Calculated properties

LaYIn₂Se₄ in P2/m, #10 by r2SCAN+rVV10 → average self-force constant of La 119 N/m, average self-force constant of Y 108 N/m, average self-force constant of In 21 N/m, average self-force constant of Se 70 N/m
CdIn₄P₄Se in R3m, #160 by r2SCAN+rVV10 → average self-force constant of Cd 95 N/m, average self-force constant of In 145 N/m, average self-force constant of P 164 N/m, average self-force constant of Se 121 N/m
Ag₂CrF₆ in P-1, #2 by r2SCAN+U → average self-force constant of Ag 67 N/m, average self-force constant of Cr 521 N/m, average self-force constant of F 103 N/m
CaY2O4 in Pnma by DFT (r2SCAN) → average self-force constant of Ca 100 N/m, average self-force constant of Y 258 N/m, average self-force constant of O 148 N/m
MgZn₃O₄ in Pmn2₁, #31 by DFT (r2SCAN) → average self-force constant of Mg 214 N/m, average self-force constant of Zn 178 N/m, average self-force constant of O 206 N/m
SrCo2Ge2 in I4/mmm by DFT (r2SCAN) → average self-force constant of Sr 85 N/m, average self-force constant of Co 143 N/m, average self-force constant of Ge 148 N/m
Ge(PO₄)F in Pnma, #62 by DFT (r2SCAN) → average self-force constant of Ge 484 N/m, average self-force constant of P 1036 N/m, average self-force constant of O 396 N/m, average self-force constant of F 150 N/m
RbYS₄ in P4/nbm, #125 by DFT (r2SCAN) → average self-force constant of Rb 31 N/m, average self-force constant of Y 137 N/m, average self-force constant of S 132 N/m
spinel CuInSnS₄ in Imma, #74 by DFT (r2SCAN) → average self-force constant of Cu 49 N/m, average self-force constant of In 133 N/m, average self-force constant of Sn 164 N/m, average self-force constant of S 130 N/m
LaAl(BO₃)₂ in R-3, #148 by DFT (r2SCAN) → average self-force constant of La 155 N/m, average self-force constant of Al 299 N/m, average self-force constant of B 639 N/m, average self-force constant of O 344 N/m
La₂CoCrO₆ in R-3, #148 by r2SCAN+U → average self-force constant of La 181 N/m, average self-force constant of Co 411 N/m, average self-force constant of Cr 356 N/m, average self-force constant of O 182 N/m
LiB₂N₂H₁₁ in P2₁/c, #14 by r2SCAN+rVV10 → average self-force constant of Li 55 N/m, average self-force constant of B 507 N/m, average self-force constant of N 804 N/m, average self-force constant of H 200 N/m
WAl₁₂ in Im-3, #204 by DFT (r2SCAN) → average self-force constant of W 287 N/m, average self-force constant of Al 100 N/m
FeGaF₆ in R-3, #148 by r2SCAN+U → average self-force constant of Fe 331 N/m, average self-force constant of Ga 356 N/m, average self-force constant of F 142 N/m
Cs₃InO₃ in P2₁/c, #14 by r2SCAN+rVV10 → average self-force constant of Cs 45 N/m, average self-force constant of In 284 N/m, average self-force constant of O 114 N/m
NbS₃-HP by r2SCAN+rVV10 → average self-force constant of Nb 294 N/m, average self-force constant of S 164 N/m